Simulation summary

When Hg2Mg2Se3Te (space group P-4m2) is calculated with TASK, the directional harmonic mean hole mass ⟨1/m_h*⟩⁻¹ is 0.384 m_0.

When BeAg2TiSe4 (space group I-42m, no. 121) is calculated with WC, the directional harmonic mean hole mass ⟨1/m_h*⟩⁻¹ is 1.597 m_0.

When MgCd3Te2SSe (space group Pm, no. 6) is calculated with PBEsol, the directional harmonic mean hole mass ⟨1/m_h*⟩⁻¹ is 0.261 m_0, the shear modulus (VRH average) is 14.07 GPa, the VRH-averaged elastic modulus E is 38.30 GPa, the highest Gamma-point phonon wavenumber of the calculated cell is 308.7 cm^-1, the mixing enthalpy with respect to Pm MgCd3S3Se and Pm MgCd3Te3Se is -2.063 meV/atom and the polycrystalline Poisson's ratio ν (Hill average) is 0.361.

We ran r²SCAN on AgAl2O3Cl (space group Cm, no. 8) (remark: doubtful) and found that its directional harmonic mean hole mass ⟨1/m_h*⟩⁻¹ is 1.552 m_0.

When CaTi2O5 (space group C2, no. 5) is calculated with r2SCAN+rVV10 (remark: doubtful), the directional harmonic mean hole mass ⟨1/m_h*⟩⁻¹ is 4.872 m_0.

We ran PBEsol on CsK2Ac3Te6 (space group C2/m, no. 12) and found that its directional harmonic mean hole mass ⟨1/m_h*⟩⁻¹ is 0.453 m_0, its shear modulus (VRH average) is 13.63 GPa, its VRH-averaged elastic modulus E is 34.54 GPa, its highest Gamma-point phonon wavenumber of the calculated cell is 122.1 cm^-1, its mixing enthalpy with respect to R-3m CsAcTe2 and R-3m KAcTe2 is 9.790 meV/atom and its polycrystalline Poisson's ratio ν (Hill average) is 0.267.

When CsInI2 (space group C2/c) is calculated with r²SCAN, the directional harmonic mean hole mass ⟨1/m_h*⟩⁻¹ is 0.725 m_0.

We ran r²SCAN on CuNb2O6 (space group P-1, no. 2) (remark: not the ground state) and found that its directional harmonic mean hole mass ⟨1/m_h*⟩⁻¹ is 1.262 m_0, its shear modulus (VRH average) is 52.81 GPa, its VRH-averaged elastic modulus E is 136.6 GPa, its highest Gamma-point phonon wavenumber of the calculated cell is 866.5 cm^-1, its maximum spin magnetic moment on a single atom is 0.692 μ_B and its polycrystalline Poisson's ratio ν (Hill average) is 0.294.

When AsP5 (space group Cm, no. 8) is calculated with rVV10 (remark: doubtful: the gap is so narrow that the bands may be inverted), the directional harmonic mean hole mass ⟨1/m_h*⟩⁻¹ is 0.457 m_0.

When BeCdGe2As4 (space group I-4, no. 82) is calculated with rMGGAC, the directional harmonic mean hole mass ⟨1/m_h*⟩⁻¹ is 0.218 m_0.

When Ca2Zn2O2SeTe (space group P3m1, no. 156) is calculated with r²SCAN, the directional harmonic mean hole mass ⟨1/m_h*⟩⁻¹ is 0.324 m_0.

When MgHfIrIn (space group F-43m, no. 216) is calculated with PBEsol, the directional harmonic mean hole mass ⟨1/m_h*⟩⁻¹ is 0.552 m_0, the shear modulus (VRH average) is 52.21 GPa, the VRH-averaged elastic modulus E is 140.2 GPa, the elastic stiffness c11 is 172.0 GPa and the elastic stiffness c12 is 135.8 GPa.

When CdAlInS4 (space group I-4, no. 82) is calculated with mBEEF, the directional harmonic mean hole mass ⟨1/m_h*⟩⁻¹ is 0.997 m_0 and the mixing enthalpy with respect to I4/m CdIn2S4 and I4/m CdAl2S4 is 6.763 meV/atom.

We ran PBEsol on BaCaO2 (space group P63/mmc, no. 194) and found that its directional harmonic mean hole mass ⟨1/m_h*⟩⁻¹ is 0.816 m_0, its shear modulus (VRH average) is 48.97 GPa, its VRH-averaged elastic modulus E is 124.8 GPa, its elastic stiffness c11 is 153.8 GPa and its elastic stiffness c12 is 65.96 GPa.

We ran GLLB-SC on MgCN2 (space group R-3m, no. 166) (remark: doubtful: the differences between the cells may be largely numerical noise or rounding) and found that its directional harmonic mean hole mass ⟨1/m_h*⟩⁻¹ is 1.526 m_0.

When Cs2Be2Br5Cl (space group Cm, no. 8) is calculated with optPBE-vdW, the directional harmonic mean hole mass ⟨1/m_h*⟩⁻¹ is 3.642 m_0 and the mixing enthalpy with respect to C2/m CsBeCl3 and C2/m CsBeBr3 is -0.362 meV/atom.

We ran mTASK on CuAl3N2S2 (space group P-4m2, no. 115) (remark: doubtful) and found that its directional harmonic mean hole mass ⟨1/m_h*⟩⁻¹ is 1.704 m_0.

We ran r2SCAN+D3(BJ) on Ba3Lu4O9 (space group R32, no. 155) and found that its directional harmonic mean hole mass ⟨1/m_h*⟩⁻¹ is 1.054 m_0.

When Ag2SnCdCl6 (space group R3, no. 146) is calculated with MS1, the directional harmonic mean hole mass ⟨1/m_h*⟩⁻¹ is 1.775 m_0.

When RbHI2 (space group C2/c, no. 15) is calculated with TASK, the directional harmonic mean hole mass ⟨1/m_h*⟩⁻¹ is 0.963 m_0.

We ran PBEsol on InSnF5 (space group Immm, no. 71) (remark: doubtful) and found that its directional harmonic mean hole mass ⟨1/m_h*⟩⁻¹ is 1.869 m_0.

We ran r2SCAN+D3(BJ)-ATM+SOC on SnGe3S8 (space group C2/m, no. 12) (remark: doubtful) and found that its directional harmonic mean hole mass ⟨1/m_h*⟩⁻¹ is 0.622 m_0.

We ran r²SCAN on MgCdZn2Se4 (space group Pmm2, no. 25) and found that its directional harmonic mean hole mass ⟨1/m_h*⟩⁻¹ is 0.383 m_0.

When BaSiTe3 (space group P-1, no. 2) is calculated with r2SCAN+D4 (remark: doubtful), the directional harmonic mean hole mass ⟨1/m_h*⟩⁻¹ is 0.471 m_0.

When Rb2PdF3Br (space group Amm2, no. 38) is calculated with AM05 (remark: doubtful), the directional harmonic mean hole mass ⟨1/m_h*⟩⁻¹ is 2.659 m_0.

We ran r2SCAN+rVV10 on AlNbO4 (space group I41md, no. 109) and found that its directional harmonic mean hole mass ⟨1/m_h*⟩⁻¹ is 1.711 m_0.

We ran PBEsol on Be2AgGaSe4 (space group I-42m, no. 121) and found that its directional harmonic mean hole mass ⟨1/m_h*⟩⁻¹ is 0.313 m_0, its shear modulus (VRH average) is 31.19 GPa, its VRH-averaged elastic modulus E is 81.46 GPa, its elastic stiffness c11 is 96.98 GPa and its elastic stiffness c12 is 53.96 GPa.

We ran PBEsol on Sc2GaAlN4 (space group C2/m, no. 12) and found that its directional harmonic mean hole mass ⟨1/m_h*⟩⁻¹ is 0.602 m_0, its shear modulus (VRH average) is 133.6 GPa, its VRH-averaged elastic modulus E is 334.8 GPa, its polycrystalline Poisson's ratio ν (Hill average) is 0.254 and its longitudinal wave velocity of the polycrystalline aggregate is 8.965 km s⁻¹.

When NaInP2Se3S3 (space group P1, no. 1) is calculated with rev-vdW-DF2, the directional harmonic mean hole mass ⟨1/m_h*⟩⁻¹ is 1.536 m_0.

When Ga3B2P5 (space group Imm2, no. 44) is calculated with BLYP, the directional harmonic mean hole mass ⟨1/m_h*⟩⁻¹ is 0.253 m_0.

When Ba2SrCdS4 (space group Cmmm) is calculated with LDA (remark: doubtful), the directional harmonic mean hole mass ⟨1/m_h*⟩⁻¹ is 0.455 m_0.

When BaMg2P2O8 (space group R-3, no. 148) is calculated with LDA, the directional harmonic mean hole mass ⟨1/m_h*⟩⁻¹ is 2.093 m_0.